Simulation summary

r2SCAN meta-GGA gives VNb2TaO10 (space group Pm) (-1% [010] uniaxial strain) a volume of 13.4 Å3/atom.
rSCAN gives WN (space group P63mc) a mean density of states in a window of roughly ±0.2 eV centred on E_F of 0.659 states/eV per atom and an average Fermi velocity of 4.084 10⁵ m/s.
optB88-vdW gives Nb2BiTaLi4O12 (space group R3) an effective mass of electrons of 2.41 m_e.
HSE06@PBE gives ordered SnS1.75Se0.25 (space group P3m1) (+2.4% equibiaxial strain in (0001)) a calculated energy gap of 1.60 eV.